Computed values

compound  system  theory  remark  quadrupole coupling C_Q of ¹¹⁵In [MHz]  field-gradient asymmetry η
amorphous In-Ga-Zn oxide (In:Ga:Zn = 2:1:1)  In atom (bonded to 5 O at 2.07 to 2.32 Å) (the higher in coupling of 2 such), defect-free, quenched sample 7  r²SCAN  such values missed their lab check, which had only other elements; a learned potential made the glass; the sign means little, as η is near 1  88  0.90